Q: What does PBEsol ΔSCF on r2SCAN+rVV10 geometries give for an F atom (in F3Si; bonded to Si; one of 2 alike) of reacted SiF4 (split into F3Si (on Al, F and O) and F (on Al)) on amorphous Al2O3 with 7.2 F per nm² (coverage 0.90 per nm²) (remark: its lab check passed, but had no case like this; one small patch, and a learned potential made the glass; the surface is metastable, as it has a lower form; other products may be lower)?
A: The F 1s core-level binding energy (CLBE, from the surface's pre-adsorption vacuum level, aligned to one measured peak) is 693.37 eV.

Task: estimate the RPBE ΔSCF on r2SCAN+rVV10 geometries result for an F atom (in CF; bonded to C) of reacted CF2 (split into CF (on Ru) and F (on Ru)) on Ru(0001) surface with a 1/4 ML p(2×2) oxygen adlayer in hcp hollow sites (surface coverage 0.99 nm⁻²) (remark: its lab check passed, but had no case like this; other products may be lower).
Answer: binding energy of the F 1s photoemission line (zero at the Fermi level, calibrated using one measured line) 685.81 eV

Task: estimate the RPBE ΔSCF on r2SCAN+rVV10 geometries result for an F atom (in F3Si; bonded to Si; one of 3 alike) of reacted SiF4 (split into F3Si (on O) and F (on Mo)) on Mo(110), with half a layer of O in threefold hollows (2×1) (coverage 0.89 per nm²) (remark: its lab check passed, but had no case like this; other products may be lower).
Answer: binding energy of the F 1s photoemission line (zero at the Fermi level, calibrated using one measured line) 687.17 eV

Q: What does HSE06 ΔSCF on r2SCAN+rVV10 geometries give for an F atom (in ClF, which has no bond to the surface; bonded to Cl) of reacted ClF3 (split into ClF (with no bond to the surface), CH3F (with CH3 from the slab, with no bond to the surface) and F (on Si)) on CH3-functionalized α-cristobalite SiO2(101) with 4.9 Si–CH3 sites/nm² (surface coverage 0.61 nm⁻²) (remark: its lab check passed, but had no case like this; other products may be lower; less sure, as electrons probably drifted into a level that the hole pulls down)?
A: The F 1s core-level binding energy (CLBE, from the surface's pre-adsorption vacuum level, aligned to one measured peak) is 692.12 eV.

Task: estimate the HSE06 ΔSCF on r2SCAN+rVV10 geometries result for an F atom (bonded to S, and to Hf of the surface) of intact adsorbed SF6 on hydroxylated (-111) surface of monoclinic HfO2 with 2.3 terminal and 2.3 bridging OH groups per nm² (surface coverage 0.76 nm⁻²) (remark: its lab check passed, but had no case like this; less sure, as electrons probably drifted into a level that the hole pulls down).
Answer: F 1s core-level binding energy (CLBE, from the surface's pre-adsorption vacuum level, aligned to one measured peak) 693.87 eV